Formula, Symmetry, Case, Functional, Remark, Substitutional energy [eV]
Ag-Al compound AgAl₅, "P4/mmm, No. 123", "Sn at the Al position (SnAl) (site 1 of 3), 1 in 20", r2SCAN, -, 1.0
kesterite-type CZGeS, -, "Ru at the Zn position (RuZn), 1 in 4", LDA, doubtful: it includes the strain energy of another functional's geometry, 2.7
Rb₂TeCl₂Br₄, "I4/m, No. 87", "S at the Te position (STe), 1 in 4", LDA, doubtful: it includes the strain energy of another functional's geometry, 1.4
TiMoS₂Se₂, "P3m1, No. 156", "Cl at the S position (ClS) (next to 3 Ti), 1 in 8", LDA, -, -0.8
scandium indium gallium nitride (ScIn₃GaN₅), "Imm2, No. 44", "Ge at the In position (GeIn) (site 1 of 3), 1 in 15", PBEsol, -, -0.5
cadmium mercury sulfide (CdHg₂S₃), "C2, No. 5", "Zn at the Hg position (ZnHg), 1 in 8", HSE06+D3(BJ), doubtful: it includes the strain energy of another functional's geometry, -0.8
CoPt3, Pm-3m, "Be substituting for Co, 1 in 8", r2SCAN+rVV10, doubtful: it includes the strain energy of another functional's geometry, -0.4
copper gallium phosphide (Cu₄GaP₁₀), "R3m, No. 160", "Co at the Cu position (CoCu) (6-fold site), 1 in 8", PBEsol, -, 0.3